Computed values

HfO2 (hafnium dioxide) (#29), Sc dopant on a Hf site, charge +1, spin 1, about C1 symmetry, nucleus: O with 3 Hf at 2.06 to 2.16 Å, 2.67 Å from the atom with the most spin | r2SCAN on HSE06 geometries (remark: a lower, rearranged state exists; the electron may be partly the host's own; in a test radical the isotropic part was over 25% off the all-electron value) | ¹⁷O isotropic hyperfine coupling constant -4.26 MHz | anisotropic part b of the ¹⁷O hyperfine interaction (A∥ = a_iso + 2b) -5.41 MHz
corundum (aluminium oxide), pair made of an O vacancy defect and a La dopant on an Al site, charge +1, spin 1/2, about C1 symmetry, nucleus: O with 4 Al at 1.81 to 1.98 Å, 1.81 Å from the atom with the most spin | DD-PBE0 on HSE06 geometries | ¹⁷O isotropic hyperfine coupling constant -19.2 MHz | anisotropic part b of the ¹⁷O hyperfine interaction (A∥ = a_iso + 2b) -3.47 MHz | ¹⁷O quadrupole coupling constant 2.43 MHz | spin-up minus spin-down electron count in the atom's Voronoi cell 0.025 electrons